Calculated properties

r2SCAN gives MgCdHg4Zn2Te8 in Cm, monoclinic a mean Cd–neighbor distance (4 nearest neighbors) of 2.827 Å and a mean Mg–neighbor distance (4 nearest neighbors) of 2.784 Å.
r2SCAN gives Ba5SrZrO8 in Immm, orthorhombic (remark: doubtful) a hole eff. mass (directional harmonic avg.) of 0.994 m₀.